DFT results

Q: What does DFT-PBE give for Ga₂AlN₂P in P3m1 (under biaxial strain of -0.75% in the (0001) plane)?
A: The density of states within about 0.4 eV of the Fermi energy is 0.071 states/eV per atom, the strain energy is 1.339 meV per atom and the average of the two in-plane principal stresses (tension taken as positive) is -1.981 GPa.

Task: estimate the DFT-PBE result for Ga₃Al₃N₅P in P3m1.
Answer: density of states within about 0.4 eV of the Fermi energy 0.055 states/eV per atom

Q: What does LAK give for Hf₃MoTi₂N₆ in C2/m?
A: The density of states within about 0.4 eV of the Fermi energy is 0.402 states/eV per atom.

Q: What does DFT-PBE give for CrTi2TaC4 in Cmmm (-2% uniaxial strain along [001])?
A: The density of states within about 0.4 eV of the Fermi energy is 0.311 states/eV per atom, the largest local magnetic moment (spin contribution) is 1.456 μ_B, the strain energy is 6.453 meV per atom and the longitudinal stress in uniaxial tension (+) or compression (−) is -9.808 GPa.

Q: What does DFT-PBE give for pyrochlore Ru₂Hg₂O₇?
A: The density of states within about 0.4 eV of the Fermi energy is 0.680 states/eV per atom.

Task: estimate the DFT-PBE result for manganese mononitride in I-4m2 (under biaxial strain of -0.75% in the (001) plane).
Answer: density of states within about 0.4 eV of the Fermi energy 0.881 states/eV per atom, largest local magnetic moment (spin contribution) 1.530 μ_B, strain energy 0.564 meV per atom and average of the two in-plane principal stresses (tension taken as positive) -1.046 GPa
As measured, unstrained MnN (θ, tetragonally distorted rocksalt, I4/mmm) has an ordered moment of 3.3 μB (for Mn, 298 K, neutron powder diffraction).

Task: estimate the vdW-DF result for Hf₂S₂SeTe in Pm.
Answer: density of states within about 0.4 eV of the Fermi energy 0.299 states/eV per atom

Task: estimate the PBE+U result for CdNi₂O₄ in Fd-3m (spin-polarized, FM).
Answer: density of states within about 0.4 eV of the Fermi energy 0.455 states/eV per atom, electron spin polarization in an energy window around E_F 99.75 % and largest local magnetic moment (spin contribution) 1.366 μ_B